DFT (PBE) run on AlSb (Fm-3m), on the lattice of InSb finished: DOS near E_F (about ±0.2 eV) = 0.729 states/eV per atom, Fermi velocity averaged over the Fermi surface = 8.181 10⁵ m/s
DFT (PBEsol) run on Ni4AgPdSn2 (R3m) finished: DOS near E_F (about ±0.2 eV) = 0.622 states/eV per atom
r2SCAN+rVV10 run on gold dioxide (Fmmm), started as Fmmm (form 1) finished: DOS near E_F (about ±0.2 eV) = 0.755 states/eV per atom, Fermi velocity averaged over the Fermi surface = 2.533 10⁵ m/s
DFT-LDA run on Hf2S2SeTe (P3m1), +2.4% biaxial strain in the (0001) plane (remark: doubtful) finished: DOS near E_F (about ±0.2 eV) = 0.360 states/eV per atom